{"formula": "Cu₂Ta₄O₁₁", "sg": "C222₁, No. 20", "case": "(110) surface", "xc": "r2SCAN+U", "surface energy [J/m2]": 1.18}
{"formula": "LaY2C4", "sg": "C2/m", "case": "(110) surface", "xc": "r2SCAN+rVV10", "surface energy [J/m2]": 1.21}
{"formula": "ordered CoSb₂.₂₅As₀.₇₅", "sg": "R3, No. 146", "case": "(10-11) surface, spin-unpolarized", "xc": "r2SCAN+rVV10", "remark": "may be polar", "surface energy [J/m2]": 1.19}
{"formula": "CaCu₄Au", "sg": "P-6m2, No. 187", "case": "(30-31) surface", "xc": "r²SCAN", "surface energy [J/m2]": 1.24}
{"formula": "Li₂PdSi", "sg": "F-43m, No. 216", "case": "(331) surface", "xc": "r²SCAN", "surface energy [J/m2]": 0.94}
{"formula": "AgPtRhO₄", "sg": "Imma, No. 74", "case": "(110) surface", "xc": "r²SCAN", "surface energy [J/m2]": 1.34}
{"formula": "beta-SO₃", "sg": "P2₁/c, No. 14", "case": "(001) surface", "xc": "r2SCAN+rVV10", "surface energy [J/m2]": 0.12}
{"formula": "γ′-Fe4N", "sg": "Pm-3m", "case": "(100) surface", "xc": "r²SCAN", "surface energy [J/m2]": 1.90}
{"formula": "Ba₂Sn", "sg": "P6₃/mmc, No. 194", "case": "(10-11) surface", "xc": "r²SCAN", "surface energy [J/m2]": 0.50}
{"formula": "r-BN", "sg": "R3m", "case": "(0001) surface", "xc": "r2SCAN+rVV10", "surface energy [J/m2]": 0.21}
{"formula": "Pb3Cd2O8", "sg": "P63mc", "case": "(11-24) surface", "xc": "r²SCAN", "remark": "may be polar", "surface energy [J/m2]": 0.86}
{"formula": "LiGaSb2", "sg": "Pca21", "case": "(111) surface", "xc": "r2SCAN+rVV10", "remark": "perhaps lowered by a distortion", "surface energy [J/m2]": 0.48}
{"formula": "KAu₄Ga₆", "sg": "I4/mmm, No. 139", "case": "(001) surface", "xc": "r²SCAN", "surface energy [J/m2]": 0.51}
{"formula": "BiAsTe₂S", "sg": "R3m, No. 160", "case": "(01-18) surface", "xc": "r2SCAN+rVV10", "surface energy [J/m2]": 0.32}
{"formula": "ThNi2Si2", "sg": "P4/nmm", "case": "(111) surface, no spin", "xc": "r²SCAN", "surface energy [J/m2]": 1.84}
{"formula": "YTiWO₅N", "sg": "Pna2₁, No. 33", "case": "(310) surface", "xc": "r²SCAN", "surface energy [J/m2]": 0.99}
{"formula": "Sc₃MgN", "sg": "Pm-3m, No. 221", "case": "(210) surface", "xc": "r²SCAN", "surface energy [J/m2]": 1.63}
{"formula": "Cs₂GeO₃", "sg": "Cmcm, No. 63", "case": "(310) surface", "xc": "r²SCAN", "remark": "perhaps lowered by a distortion", "surface energy [J/m2]": 0.25}
{"formula": "RbCoMn₂O₆", "sg": "P-31m, No. 162", "case": "(0001) surface, alternate slab termination", "xc": "r2SCAN+U", "remark": "may be polar", "surface energy [J/m2]": 1.03}
{"formula": "fluorite-type PtAl₂", "case": "(211) surface", "xc": "r²SCAN", "surface energy [J/m2]": 1.63}
{"formula": "ordered Sn₀.₂₅Ge₀.₅Si₀.₂₅", "sg": "I-42d, No. 122", "case": "(103) surface", "xc": "r²SCAN", "surface energy [J/m2]": 1.10}
{"formula": "PON", "sg": "I2₁2₁2₁, No. 24", "case": "(001) surface", "xc": "r²SCAN", "surface energy [J/m2]": 1.42}
{"formula": "LuCuZnAs₂", "sg": "Pnma, No. 62", "case": "(201) surface", "xc": "r²SCAN", "surface energy [J/m2]": 0.71}
{"formula": "In₁₆O₁₇", "sg": "I-4m2, No. 119", "case": "(101) surface", "xc": "r²SCAN", "remark": "may be polar", "surface energy [J/m2]": 0.76}
{"formula": "Sr₄TiTa₃O₁₂", "sg": "Im-3m, No. 229", "case": "(310) surface", "xc": "r²SCAN", "surface energy [J/m2]": 1.28}
{"formula": "TiAl5", "sg": "Cmmm", "case": "(010) surface", "xc": "r²SCAN", "surface energy [J/m2]": 1.05}
{"formula": "Ta₃SeS₈", "sg": "P2₁/m, No. 11", "case": "(10-1) surface", "xc": "r2SCAN+D3", "surface energy [J/m2]": 0.26}
{"formula": "LaPt₄Cu", "sg": "P-6m2, No. 187", "case": "(21-31) surface", "xc": "r²SCAN", "surface energy [J/m2]": 1.64}
{"formula": "ordered In₀.₂Al₀.₈As", "sg": "P2₁, No. 4", "case": "(001) surface", "xc": "r2SCAN+rVV10", "surface energy [J/m2]": 0.84}
{"formula": "InCTe", "sg": "P-6m2, No. 187", "case": "(0001) surface", "xc": "r2SCAN+rVV10", "surface energy [J/m2]": 0.12}
{"formula": "FeCoB₂", "sg": "Pmc2₁, No. 26", "case": "(102) surface", "xc": "r²SCAN", "surface energy [J/m2]": 2.20}
{"formula": "CsGa₃Sb₄", "sg": "C222, No. 21", "case": "(010) surface", "xc": "r2SCAN+rVV10", "remark": "may be polar", "surface energy [J/m2]": 0.70}